[PBEsol ΔSCF on r²SCAN+rVV10 geometries] a-SiO₂ functionalized with OH at 4.1 groups/nm², C atom (in C8H20HfO4; bonded to 3 H and C; C-C 1.52 Å; one of 3 alike) of reacted Hf(OEt)4 (split into C6H15HfO3 (on O) and C2H5O (on Si)), coverage = 0.34/nm2 (remark: its lab check passed, but had no case like this; one small patch, and a learned potential made the glass; the surface is metastable, as it has a lower form; other products may be lower): core-level C 1s binding energy (from the vacuum level of the adsorbate-free surface, calibrated to one measured line) = 289.67 eV